Simulation summary

[r2SCAN ΔSCF on r2SCAN+rVV10 geometries] hydroxylated monoclinic HfO2(-111), with 2.3 terminal OH and 2.3 bridging OH per nm², surface Hf atom (bonded to 6 O, and to N of the adsorbate; 1.7 Å below the adsorbate-free surface's top heavy atom; one of 2 alike) beside the adsorbed product of the step O-Hf(NEtMe)3* → O-Hf(NEtMe)(NMeCHMe)* + HNEtMe (earlier: Hf(NEtMe)4 binds at O-H and loses NEtMe as HNEtMe), coverage 0.76 per nm² (remark: its lab check passed, but had no case like this; its calibration, in a metal, may not carry over; the product may have lower forms; less sure, as electrons probably drifted into a level that the hole pulls down; less sure for a transition metal in a compound): EB(Hf 4f7/2) (adsorbate-free surface E_vac = 0, calibrated to one experimental line) = 21.17 eV